Formula & System & Theory & Remark & Result \\
\hline
nitrogen vacancy near the Si$_3$N$_4$/Si(111) interface & 2.9 Å into a-Si$_3$N$_4$ from interface 2, 3 Si neighbors, E$_F$ = E$_{VBM}$(Si), N$_2$ molecule reference & HSE06 & one site in one model; includes a wider rearrangement of the stack; not checked against measurements & formation energy, charge state -1 2.68 eV \\
SiHBr adsorbed on Si-terminated ZrSi2(021) (axes c < a < b) & - & RPBE//rev-vdW-DF2 & the same calculation in rev-vdW-DF2 missed its lab check & ΔE$_f$ (vs. SiH$_4$(g), HBr(g), H$_2$(g)) -1.15 eV \\
Ru(PF3)3 adsorbed on Ru(0001) & - & optB88-vdW//rev-vdW-DF2 & the same calculation in rev-vdW-DF2 missed its lab check; some starts fell apart, so it may be short-lived & formation energy referenced to solid Ru and gas-phase HF, PH$_3$ and H$_2$ -8.04 eV \\
atomic H adsorbed on Al/Ni-terminated NiAl(110) precovered with 2.4 (Cp) per nm² & supercell area of 1.64 nm² & r2SCAN+rVV10//rev-vdW-DF2 & the same calculation in rev-vdW-DF2 missed its lab check on clean surfaces; the search may have missed a lower arrangement of the layer & ΔE$_{form}$, H$_2$(g) reference -0.43 eV \\
O vacancy near the interface of a HfO$_2$ and SiO$_2$ bilayer on Si(001), HfO$_2$ outermost & 1.6 Å into the amorphous HfO2 from interface 2, the first interface of SiO2 with HfO2, at a site bonded to 3 Hf, Fermi level at the VBM of Si, against O2 molecules & r²SCAN & one site in one model; not checked against measurements & formation energy, charge state +1 4.64 eV; formation energy, charge state -1 7.37 eV \\
hydrogen adatom on oxygen-precovered rhodium (111) (7.9 × 10¹⁴ O atoms/cm²) & supercell area of 1.01 nm² & r2SCAN+rVV10//rev-vdW-DF2 & the same calculation in rev-vdW-DF2 missed its lab check on clean surfaces; the search may have missed a lower arrangement of the layer; the slab's lower magnetic state isn't used & ΔE$_{form}$, H$_2$(g) reference -0.32 eV; ΔΔE_ads vs. clean surface (positive = weaker binding) 0.32 eV \\
CH$_3$NH adsorbed on the (10-12) facet of NbSi$_2$ with Si as the terminating layer & - & optB88-vdW//rev-vdW-DF2 & the same calculation in rev-vdW-DF2 missed its lab check & ΔE$_f$ (vs. CH$_4$(g), NH$_3$(g), H$_2$(g)) -0.46 eV \\
SiH$_3$ on the Sc/Si-terminated ScSi(010) surface (c < a < b setting) & - & optB88-vdW//rev-vdW-DF2 & the same calculation in rev-vdW-DF2 missed its lab check & ΔE$_{form}$ (ref. SiH$_4$(g) and H$_2$(g)) -1.01 eV \\